LDA run on TiSnSrBaO₆ (Pmm2) (remark: without LO-TO splitting) finished: top zone-centre optical mode = 787 cm-1
LDA (VWN) run on SnPbO₂ (P4mm), +2% uniaxial deformation along [001] finished: directional harmonic mean hole mass ⟨1/m_h*⟩⁻¹ = 2.363 m0
PBE run on NbTaN₂ (P6̄m2) finished: mass density = 11.45 g cm⁻³, average distance from each atom to its closest neighbor = 2.235 Å, lattice parameter a = 2.956 Å, lattice parameter c = 5.783 Å, mean distance between the niobium site and the 6 closest atoms = 2.241 Å
PBE run on Ta2NbC3 (P-6m2) finished: density of states N(E) averaged over approximately E_F ± 0.2 eV = 0.840 states/eV per atom
PBEsol run on AlScYN₃ (P2/c), external pressure of 10 GPa finished: lattice parameter a = 7.641 Å, unit-cell edge length b = 6.241 Å, lattice parameter c = 5.441 Å, mass density = 5.193 g cm⁻³, average distance from each atom to its closest neighbor = 2.138 Å, shortest Al nearest-neighbour distance = 2.036 Å
MS2 run on KPdIn (F-43m), at 1.5 GPa finished: density of states N(E) averaged over approximately E_F ± 0.2 eV = 0.508 states/eV per atom, ⟨v_F⟩ = 5.452 10⁵ m/s
PBEsol run on BeZrSi (P6₃/mmc), +0.75% (101̄0) biaxial strain finished: lowest zone-center optical phonon frequency (negative if imaginary) = 180.5 cm-1
HSE06@PBE run on In3AlP2As2 (Cm), +1.5% biaxial strain in the (100) plane finished: calculated smallest direct gap = 1.185 eV
LDA run on GeSi₅N₈ (I4̄), external pressure of 4 GPa finished: calculated band gap = 3.58 eV
PBEsol run on cubic rubidium lead bromide finished: formation enthalpy = -1.34 eV/atom
PET-OMat-S (machine-learned potential) run on RuCo (P4/mmm) finished: elastic modulus C44 = 198.4 GPa, VRH Poisson's ratio = 0.253, longitudinal sound velocity v_l (polycrystalline) = 6.125 km/s, polycrystalline shear wave velocity = 3.521 km/s, θ_D^el = 506.2 K
HSE06 run on rock-salt aluminum nitride finished: calculated band gap = 6.00 eV [observed: AlN (P63mc): band gap 6.28 eV]
PBE+U run on Mn₂Na₂Ge₂O₇ (P3̄1m) finished: highest spin magnetic moment among all atomic sites = 4.610 Bohr magnetons
PBE run on InGa4As5 (Imm2) finished: lattice parameter a = 4.126 Å, unit-cell edge length b = 20.65 Å, lattice parameter c = 5.835 Å, mass density = 5.133 g cm⁻³, average distance from each atom to its closest neighbor = 2.505 Å, shortest In nearest-neighbour distance = 2.631 Å
r2SCAN run on Al₂NiCo (P2₁), -1% uniaxial deformation along [100] finished: lattice parameter a = 4.519 Å, unit-cell edge length b = 4.572 Å, lattice parameter c = 4.584 Å, mass density = 6.017 g cm⁻³, average distance from each atom to its closest neighbor = 2.372 Å, shortest Al nearest-neighbour distance = 2.355 Å
SevenNet-l3i5 (machine-learned potential) run on InGa2AlO6 (Cm), -3% uniaxial strain along [100] finished: average volume per atom = 11.3 Å³/atom
PBEsol run on TaSiC₂ (P3m1), under +1.5% shear between [112̄0] and [11̄00] finished: average distance from each atom to its closest neighbor = 1.952 Å, shortest Ta nearest-neighbour distance = 2.045 Å, distance from tantalum to the furthest atom in its first coordination sphere = 2.161 Å
PBEsol run on PbSi₃Ge₄ (P3m1) finished: lattice parameter a = 4.011 Å, lattice parameter c = 26.88 Å, mass density = 5.160 g cm⁻³, average distance from each atom to its closest neighbor = 2.436 Å, shortest Ge nearest-neighbour distance = 2.392 Å, distance from germanium to the furthest atom in its first coordination sphere = 2.727 Å
MS2 run on GaCuCl₄ (Cmmm) (remark: doubtful) finished: directional harmonic mean hole mass ⟨1/m_h*⟩⁻¹ = 2.200 m0
LDA run on CuCeCaO₄ (Aem2), -1% (001) biaxial strain finished: density of states N(E) averaged over approximately E_F ± 0.4 eV = 0.370 states/eV per atom, total energy per atom referenced to zero strain = 1.939 meV/atom, mean in-plane normal stress in the tension-positive convention = -2.376 GPa
PBEsol run on NdBC (I4mm) finished: density of states N(E) averaged over approximately E_F ± 0.2 eV = 2.335 states/eV per atom, ⟨v_F⟩ = 0.808 10⁵ m/s, spin polarisation of the electronic states near the Fermi level = 82.27 %, highest spin magnetic moment among all atomic sites = 2.775 Bohr magnetons
PBE run on Sn2Ge2SeTe3 (Cm), +1.6% uniaxial strain along [001] finished: lattice parameter a = 7.643 Å, unit-cell edge length b = 4.288 Å, lattice parameter c = 14.74 Å, mass density = 5.932 g cm⁻³, average distance from each atom to its closest neighbor = 2.874 Å, shortest Te nearest-neighbour distance = 2.856 Å
PBE+D3(BJ) run on Pt4SSe4Te3 (Pm) finished: formation enthalpy = -0.37 eV/atom
GFN1-xTB (tight binding) run on Ga3Al3As5Sb (P3m1), -2% biaxial strain in the (0001) plane finished: average volume per atom = 23.0 Å³/atom